| compound | symmetry | case | theory | result | measured |
|---|---|---|---|---|---|
| C₅Si | P3m1, #156 | +1.5% biaxial strain in the (0001) plane | GW (G0W0@PBE) | calculated bandgap energy 2.43 eV | - |
| NaEuGa₆ | P4/mmm, #123 | - | MACE-MPA-0 (machine-learned potential) | bulk modulus B 38 GPa | - |
| La₂NiSiSe₆ | P4/mmm, #123 | at 5 GPa | r2SCAN | volume per atom 21.4 Å3/atom | - |
| LiAlO₂ | R3m, #160 | - | PBE | ΔH_f -2.65 eV atom⁻¹ | LiAlO2 (phase not stated): formation enthalpy = -1190 kJ/mol (298 K) |